Q: What does dielectric-dependent r2SCAN hybrid on r2SCAN geometries give for substitutional Mg on the Si site at the C core of the basal 90° Shockley partial dislocation in hexagonal SiC (space group P6_3mc) (4H polytype, Burgers vector 1/3⟨1-100⟩, line along ⟨11-20⟩, glide plane (0001), core structure: glide set, with the double-period reconstruction, one defect per 12.3 Å of line) (remark: the same calculation in r2SCAN missed its lab check in Si)?
A: The E_b to the dislocation (E_b > 0 attractive), E_F at midgap, q_core = -1, q_bulk = -2 is 0.99 eV.

Task: estimate the HSE06-D3(BJ)//r2SCAN+rVV10 result for the reaction OH* + EtOH → OEt* + H2O (surface group's replacement) on hydroxylated ZnO (wurtzite) (0001), 5.6 bridging OH/nm^2 (1.08 nm² surface cell) (remark: not checked against measurements; a barrierless path may exist; a higher saddle may lie on the way; a lower path may exist; the polar slab has an unscreened field; the product isn't quite the equation's; the saddle covers only a later part of the step; the saddle covers only part of the step).
Answer: energy barrier of the reverse surface reaction, from adsorbed products 0.03 eV

Q: What does r2SCAN+rVV10 give for anion-doped polar o-ZrO2 with 3.12% of the anion sites occupied by N and 1.56% of the O sites vacant as charge compensation ((001) film, in-plane strain +2% (biaxial), Zr32O61N2 cell, uniform P → −P path via the tetragonal structure) (remark: not checked against measurements; the tetragonal structure is distorted)?
A: The relative energy of the reversed state (initial state = 0, dopants not redistributed) is 9.6 meV per formula unit and the P_s along c (ΔP/2) is 41.8 μC/cm2.

Q: What does r2SCAN meta-GGA give for the substitutional Zr-Cl pair (both on Cu sites) in cubic Cu (space group Fm-3m) (2.56 Å pair in a 108-site cell, parent sites 2.53 Å apart, 2 host atoms common to both first shells) (remark: this method missed its lab check on indium's pairs in Cu and Ag)?
A: The binding energy of the complex (positive if association is favoured) is 0.348 eV.

Q: What does RPBE on r2SCAN geometries give for Os solute in cubic nickel silicide NiSi2 (space group Fm-3m) (rich limits from the elemental reference phases or the onset of spontaneous vacancy formation, neglecting secondary compound phases) (remark: the same calculation in r2SCAN missed its lab check)?
A: The activation energy for Ni-vacancy-mediated diffusion at equilibrium under Ni-rich conditions, referenced to the most stable site is 6.15 eV and the activation energy for Ni-vacancy-mediated diffusion at equilibrium under Si-rich conditions, referenced to the most stable site is 5.21 eV.

Task: estimate the r2SCAN+rVV10 result for P on Cl's site in free-standing monolayer ZrNCl (β) (remark: such values missed their lab check).
Answer: (−1/0) acceptor level above the valence band 1.82 eV, (−1/0) acceptor level below the conduction band 0.37 eV, vacuum-referenced (0/-1) charge transition level -5.13 eV, (−2/−1) double acceptor level above the valence band 2.39 eV, (−2/−1) double acceptor level below the conduction band -0.20 eV and vacuum-referenced (-1/-2) charge transition level -4.56 eV

Task: estimate the r2SCAN with semicore states result for an O atom (bonded to 1 Ga and 3 Zn at 1.90 to 2.05 Å) in amorphous ternary oxide containing gallium and zinc in a mole ratio of 1 to 5 (quenched sample no. 5, free of defects) (remark: such values missed their lab check; a learned potential made the glass).
Answer: C_Q (e²qQ/h) of ¹⁷O -1.66 MHz

Q: What does RPBE//rev-vdW-DF2 give for the dissociation of adsorbed HCHO into CH2* and O* on Ir(111) bearing 1.9 hexafluoroacetylacetonate per nm² (1.61 nm² cell, hfac: hexafluoroacetylacetonate)?
A: The transition-state energy relative to the adsorbed reactant is 1.42 eV and the E_a of the reverse step, with the products adsorbed apart as the reference is 1.47 eV.